crystal  case  method  remark  indium-115 quadrupolar coupling C_Q [MHz]  quadrupolar asymmetry parameter ηQ
a-InGaZnO4  In atom (bonded to 5 O; to 6 O without the defect; 2.35 Å from the defect) at an O vacancy (charge +2; the missing O was bonded to 2 In and 2 Zn; nearest metals Zn at 2.1 Å, In at 2.3 Å, In at 2.4 Å, Zn at 2.6 Å and Ga at 3.2 Å)  r2SCAN  such values missed their lab check, which had only other elements; a learned potential made the glass  212  0.86